We ran RPBE ΔSCF on r2SCAN+rVV10 geometries on an S atom (bonded to 4 F, and to 2 Rh of the surface) of intact adsorbed SF4 on clean Rh(111) (surface coverage 1.01 nm⁻²) (remark: not checked against measurements) and found that its shift in S 2p3/2 core ionisation energy (binding energy plus adsorbate-free surface work function) relative to sulfur attached to 4 F in SF4 gas is -5.37 eV.
We ran PBEsol ΔSCF on r2SCAN+rVV10 geometries on an S atom (bonded to H and C, and to Zr of the surface; donating an H bond to O) of intact adsorbed EtSH on clean monoclinic ZrO2(-111) surface (surface coverage 0.75 nm⁻²) (remark: not checked against measurements) and found that its S 2p3/2 core-level shift relative to S bonded to H and C in gas-phase ethanethiol is -0.90 eV.